Within DFT (r2SCAN), the (0001) facet of hexagonal La₂O₃ is found to have a surface energy σ of 0.80 J/m².
The (100) facet of TiRh₃H in Pm3̄m was studied in r2SCAN+rVV10, where its surface energy σ equals 2.78 J/m².
Within DFT (r2SCAN), the (101̄3) facet of Ti₂HgN in P6₃/mmc is found to have a surface energy σ of 1.82 J/m².
Within DFT (r2SCAN), the (100) facet of CaAuSn in F4̄3m is found to have a surface energy σ of 0.79 J/m².
The (101̄0) facet of Th₁₀Sn₇ in P3̄1m was studied in DFT-PBE, where its surface energy σ equals 1.10 J/m².
The (101̄1) facet of MgPt₂Si in P6₃/mmc was studied in DFT (r2SCAN), where its surface energy σ equals 1.42 J/m².
Within DFT-PBE, the (001) facet of OsAl in P4/nmm is found to have a surface energy σ of 1.69 J/m².
The (100) facet of NaInSi₂O₆ pyroxene was studied in r2SCAN+rVV10, where its surface energy σ equals 1.35 J/m².
Within r2SCAN+rVV10, the (100) facet of Rb₃ScAs₂ in Ibam is found to have a surface energy σ of 0.24 J/m².
The (201̄) facet of ReP₂ in C2/m was studied in DFT (r2SCAN), where its surface energy σ equals 0.93 J/m².
The (210) facet of marcasite FeS₂ (non-spin-polarized) was studied in r2SCAN+rVV10 (remark: may be polar), where its surface energy σ equals 1.79 J/m².
The (001) facet of YPd₂P₂ in I4/mmm was studied in r2SCAN+rVV10, where its surface energy σ equals 1.21 J/m².
Within r2SCAN+rVV10, the (0001) facet of BaInSiH in R3m is found to have a surface energy σ of 0.42 J/m².
Within r2SCAN+rVV10, the (1̄11) facet of RuSb₂Te in P1̄ (remark: may be polar) is found to have a surface energy σ of 1.01 J/m².
Within DFT-PBE, the (001) facet of PtBe in Cmcm is found to have a surface energy σ of 1.65 J/m².
The (111) facet of Hf₂SnSb₃ in P4̄m2 was studied in r2SCAN+rVV10, where its surface energy σ equals 0.98 J/m².
Within DFT (r2SCAN), the (213̄1) facet of Cr₂N in P3̄1m is found to have a surface energy σ of 1.93 J/m².
The (111) facet of RbLi₂Sb in Fm3̄m (another termination) was studied in r2SCAN+rVV10 (remark: may be polar), where its surface energy σ equals 0.44 J/m².
Within DFT (r2SCAN), the (114) surface of Dy3Cu4Ge4 in Immm is found to have a surface energy σ of 1.42 J/m².
Within r2SCAN+rVV10, the (110) facet of YIr in Cmcm is found to have a surface energy σ of 1.70 J/m².
The (001) facet of CsRh₂Ge₂ in I4/mmm (another termination) was studied in DFT (r2SCAN), where its surface energy σ equals 0.53 J/m².
The (101̄7) facet of CsLaSe₂ in R3̄m was studied in r2SCAN+rVV10, where its surface energy σ equals 0.46 J/m².
The (102) surface of CaPtAl4Si2 in P4/mmm was studied in DFT (r2SCAN), where its surface energy σ equals 0.85 J/m².
The (0001) facet of Pa₃O₄N₂Br in R3̄m (another termination) was studied in DFT-PBE (remark: may be polar), where its surface energy σ equals 0.74 J/m².
The (101) facet of HoIrSi₃ in I4mm was studied in DFT (r2SCAN), where its surface energy σ equals 1.37 J/m².
Within DFT (r2SCAN), the (0001) facet of Ti₂AlN in P6₃/mmc is found to have a surface energy σ of 2.37 J/m².
Within r2SCAN+rVV10, the (10-10) surface of AgAlSeS in P3m1 (remark: may be polar) is found to have a surface energy σ of 0.59 J/m².
Within r2SCAN+rVV10, the (101̄7) facet of ilmenite-type CuVO₃ in R3̄ is found to have a surface energy σ of 0.86 J/m².
The (111) surface of delta-TiH2 in Fm-3m was studied in r2SCAN+rVV10, where its surface energy σ equals 1.57 J/m².
Within r2SCAN+rVV10, the (311) facet of rock-salt ThN in Fm3̄m is found to have a surface energy σ of 1.82 J/m².
Within r2SCAN+rVV10, the (0001) facet of rhombohedral LaOF is found to have a surface energy σ of 0.56 J/m².
Within DFT (r2SCAN), the (331) facet of Ba₂PdBi in Fm3̄m (remark: perhaps lowered by a distortion) is found to have a surface energy σ of 0.28 J/m².